First-principles data

[DFT (LDA)] cubic GaAgLaCa (F-43m): formation energy = -0.43 eV/atom
[DFT (PBEsol)] monoclinic BaTe3 (C2/m): formation energy = -0.84 eV/atom
[RPA@r²SCAN] HfCo2B2 (I4/mmm): formation energy = -0.59 eV/atom
[hybrid DFT (HSE06)] Hf2CN4 (P-3m1): formation energy = -1.26 eV/atom
[DFT (LDA)] tetragonal Ga6La (P4/mmm) (remark: doubtful: it includes the strain energy of another functional's geometry): formation energy = -0.37 eV/atom
[SevenNet-0 (machine-learned potential)] SrNi2P2 (I4/mmm): formation energy = -0.81 eV/atom
[r²SCAN+rVV10] tetragonal In4PAs2Sb (I-4): formation energy = -0.30 eV/atom
[hybrid DFT (HSE06)] tetragonal ZrLaSi (P4/nmm) (remark: doubtful: it includes the strain energy of another functional's geometry): formation energy = -0.65 eV/atom
[hybrid DFT (HSE06)] orthorhombic Pt2Ta (Immm): formation energy = -0.90 eV/atom
[DFT (LDA)] Ag3In (I4/mmm): formation energy = -0.08 eV/atom
[DFT (r2SCAN)] tetragonal AuRu2Y3 (P4/mmm): formation energy = -0.58 eV/atom
[BEEF-vdW] Hf2WTiSi4 (Pmm2): formation energy = -0.30 eV/atom
[MACE-MPA-0 (machine-learned potential)] monoclinic SnTi2Sr2O8 (C2/m): formation energy = -2.92 eV/atom
[PET-OMAD-S (machine-learned potential)] monoclinic Al2Cs2N2S (C2/m): formation energy = -0.86 eV/atom
[PET-OMat-S (machine-learned potential)] orthorhombic AlLa2Si2 (Immm): formation energy = -0.65 eV/atom
[r²SCAN+D3(BJ)] TaIrAl (I4mm): formation energy = -0.69 eV/atom